DFT results

| formula | space group | method | density of states within about 0.4 eV of the Fermi level [states/eV per atom] |
|---|---|---|---|
| Ti3C2Al | P63/mmc, no. 194 | r2SCAN | 0.297 |
| NbMoN2 | P3m1, no. 156 | PBEsol | 0.391 |